Simulation summary

compound, space group, method, result
W₂V₂O₁₁, No. 12, r2SCAN+rVV10, formation energy -2.4 eV per atom
PdBe₈Zn₂₃Te₃₂, No. 5, HSEsol, theoretical band gap with spin-orbit coupling 0.50 eV; density 5.70 g/cm³; energy above competing phases 34 meV/atom